First-principles data

TASK gives a V_O complex with 2 N replacing 2 neighboring O, near the a-Al$_{2}$O$_{3}$/a-InGaZnO$_{4}$ interface (0.4 angstroms inside the Al$_{2}$O$_{3}$ (amorphous) from interface 2) (remark: one site in one model; a metastable level in HSE06; the defect moves or rebonds away from this site; includes a wider rearrangement of the stack; an unsure charge correction; the same calculation in HSE06 missed its lab check) a transition level above valence band of amorphous InGaZnO4 (+2/+1) of 2.01 eV. HSE06 hybrid DFT predicts that V_O near the a-SiO$_{2}$/a-InGaZnO$_{4}$ interface, model 2 (a-InGaZnO$_{4}$ side, 4.2 Å from interface 1, site with 3 Ga nearest neighbors) (remark: one site in one model; a metastable level; the glass itself may hold the carrier; this method missed its lab check) has a transition level above valence band of amorphous InGaZnO4 (+1/0) of 2.18 eV, a transition level below conduction band of amorphous InGaZnO4 (+1/0) of 0.45 eV, a transition level above valence band of amorphous SiO2 (+1/0) of 3.63 eV and a transition level below conduction band of amorphous SiO2 (+1/0) of 3.84 eV.